KLiO (100) surface [Cmce, no. 64] by r2SCAN+rVV10 → semilocal ionisation energy 1.80 eV, semilocal electron affinity -1.51 eV
Cs3K(TeO3)2 [P-3], (01-11) surface, against: Si by r2SCAN+rVV10 (remark: about 0.6 eV more on a face of like energy) → semilocal ionisation energy 4.33 eV, semilocal electron affinity 0.48 eV
wurtzite beryllium selenide (10-10) surface, atoms: relaxed in HSE06, against: CdTe by r2SCAN+rVV10 → semilocal ionisation energy 6.11 eV, semilocal electron affinity 2.47 eV
KYO2 (0001) surface [R-3m, no. 166] by r2SCAN+rVV10 → semilocal ionisation energy 1.64 eV, semilocal electron affinity -2.87 eV
CsSc3Ta2W2O16 (100) surface [P2/c, no. 13] by r²SCAN → semilocal ionisation energy 3.43 eV, semilocal electron affinity -0.41 eV
Li2SrS2 [P-3m1], (0001) surface by r2SCAN+rVV10 → semilocal ionisation energy 4.74 eV, semilocal electron affinity 1.11 eV
Cu(BF4)F2 (001) surface [C2/m, no. 12] by r2SCAN+rVV10 → semilocal ionisation energy 10.93 eV, semilocal electron affinity 9.69 eV
Ac2GaN3 [C2/c], (010) surface, against: GaN by r2SCAN+rVV10 (remark: about 1.3 eV more on a face of like energy) → semilocal ionisation energy 2.28 eV, semilocal electron affinity 0.18 eV
K2MgZnAs2 (100) surface [P-4m2, no. 115] by r2SCAN+rVV10 (remark: about 0.3 eV more on a face of like energy) → semilocal ionisation energy 3.12 eV, semilocal electron affinity 1.98 eV
Ga3O4F (001) surface [C2/m, no. 12] by r2SCAN+rVV10 → semilocal ionisation energy 10.27 eV, semilocal electron affinity 7.33 eV
NaAlTe2 [Pna21], (100) surface, against: water by r2SCAN+rVV10 → semilocal ionisation energy 6.05 eV, semilocal electron affinity 3.31 eV
NbVO5 (001) surface [P4/n, no. 85] by r²SCAN → semilocal ionisation energy 8.99 eV, semilocal electron affinity 6.75 eV
NiVTcO7 (0001) surface [P-3, no. 147] by r2SCAN+U+rVV10 → semilocal ionisation energy 8.89 eV, semilocal electron affinity 6.49 eV
Li2MgO2 [P-3m1], (11-20) surface, atoms: as cut by r2SCAN+rVV10 → semilocal ionisation energy 5.62 eV, semilocal electron affinity -0.30 eV
LiAlGe2Se4 (010) surface [P21/c, no. 14], atoms: as cut by r2SCAN+rVV10 → semilocal ionisation energy 5.50 eV, semilocal electron affinity 3.55 eV
KMg4SbTe3 (01-12) surface [P-3m1, no. 164] by r2SCAN+rVV10 → semilocal ionisation energy 4.54 eV, semilocal electron affinity 2.94 eV
AgAlF6 (01-12) surface [R-3, no. 148] by r²SCAN → semilocal ionisation energy 9.58 eV, semilocal electron affinity 8.23 eV
ordered Ge0.05Si0.95C (010) surface [Pm, no. 6], against: TiO2 by r2SCAN+rVV10 → semilocal ionisation energy 5.87 eV, semilocal electron affinity 3.37 eV
Mg11CdZn12O24 [Pm], (10-1) surface by r2SCAN+rVV10 (remark: about 0.6 eV less on a face of like energy) → semilocal ionisation energy 6.68 eV, semilocal electron affinity 4.30 eV
BaHfN2 (001) surface [P4/nmm, no. 129] by r2SCAN+rVV10 → semilocal ionisation energy 2.15 eV, semilocal electron affinity 0.54 eV
AlGe2AsO8 (110) surface [C2/c, no. 15] by r2SCAN+rVV10 → semilocal ionisation energy 8.36 eV, semilocal electron affinity 5.47 eV
K3Mn2H2F5 [Immm], (001) surface, against: CdTe by r2SCAN+rVV10 → semilocal ionisation energy 2.70 eV, semilocal electron affinity -0.32 eV
NiHfF7 (001) surface [P21, no. 4] by r2SCAN+rVV10 → semilocal ionisation energy 10.22 eV, semilocal electron affinity 9.48 eV
Al2GeS4 (0001) surface [P-3m1, no. 164] by r2SCAN+rVV10 → semilocal ionisation energy 4.73 eV, semilocal electron affinity 3.19 eV